Within hybrid DFT (HSE06), a vacant aluminum site in θ-Al₂O₃ (space group C2/m) (on Al bonded to 4 O at 1.77 Å on average, magnetization 1 μB per cell at charge -2 and 0 μB per cell at charge -3) (remark: an unsure charge correction; such values missed their lab check) is found to have an emission width at 0 K (electron capture at charge -2) of 0.77 eV and an emission width at 0 K (hole capture at charge -3) of 0.65 eV.